Computed values

Formula; System; Theory; Remark; Uncorrected N incorporation energy at the stoichiometric interface, referenced to N2 at 0 K [eV per N added]
a shorted capacitor of polar (Pca21) Hf0.5Zr0.5O2 (001) between Ta-ended TaN(111) electrodes; 8 cation planes thick, ordered alloy, rock-salt TaN strained to fit the film, abrupt single-domain model, polarization counted from cubic fluorite, with 1/2 N added for each outermost cation at its top interface, polarized toward the top interface; LDA on r2SCAN+rVV10 geometries; "not checked against measurements; an electrode reconstructed; the film became distorted at an interface; an electrode reconstructed in the reference capacitor; includes any change in the interface's reconstruction"; -3.49
short-circuited Pt(111)/Hf0.5Zr0.5O2(111)/Pt(111) capacitor with the film in the ferroelectric Pca2_1 phase; 6 cation planes thick, ordered alloy, fcc Pt strained to fit the film, abrupt single-domain model, polarization counted from cubic fluorite, with 1/2 N added for each outermost cation at its top interface, polarized toward the top interface; RPBE on r2SCAN+rVV10 geometries; "not checked against measurements; an electrode reconstructed; an electrode reconstructed in the reference capacitor; includes any change in the interface's reconstruction"; 1.04